First-principles data

compound	space group	system	measured	method	result
BaCl2H2O7	C2/c	selenium atom occupying a chlorine lattice site, 1 of 4 replaced	-	PBEsol+D3(BJ)	net spin moment of the cell 1 μB; largest spin moment on one atom 0.145 μB
Cu2Sr2Zn	C2/m	-	-	MACE-MPA-0 (machine-learned potential)	bulk modulus 28 GPa
L12 MnNi3	Pm-3m	gold atom occupying a manganese lattice site, 1 of 8 replaced	-	DFT (PBEsol)	density of states within about 0.4 eV of the Fermi level 1.247 states/eV per atom; spin polarisation near the Fermi level 9.35 %; net spin moment of the cell 32.2 μB; largest spin moment on one atom 3.098 μB
La3N3Ni2Sb2	I4/mmm	-	-	hybrid DFT (HSE06)	volume 18.1 Å³ per atom
tungsten tetrachloride	C2/m	neutral chlorine self-interstitial, simulation box of 40 atoms	-	hybrid DFT (HSE06)	calculated gap between filled and empty levels 0.819 eV; net spin moment of the cell 1 μB; largest spin moment on one atom 0.341 μB
(100) AlAs2In2N surface	I-4m2	5.9 Å slab	-	DFT (r2SCAN)	electron affinity 4.57 eV
(001) AsTi2 surface	I4/mmm	21.1 Å slab	-	DFT (PBEsol)	surface energy 1.79 J/m²
delafossite AgInO2	R-3m	Ca substituting for In, 1 in 7	undoped AgInO2 (α, delafossite, R-3m): band gap = 1.9 eV	hybrid DFT (HSE06)	calculated widest gap near the Fermi level 1.681 eV; calculated gap between filled and empty levels 0.000 eV; net spin moment of the cell 1 μB; largest spin moment on one atom 0.092 μB